Computed values

Sn-substituted Pca2₁ HfO2, 6.25% of cation sites, (111) film, +2% biaxial strain, one Hf30Sn2O64 SQS by r²SCAN+rVV10 -> effective CN of Sn 6.1, mean bond distance of Sn to its bonded neighbours 2.098 angstrom, effective CN of Hf 6.6, mean bond distance of Hf to its bonded neighbours 2.138 angstrom, effective CN of O 3.3, mean bond distance of O to its bonded neighbours 2.136 angstrom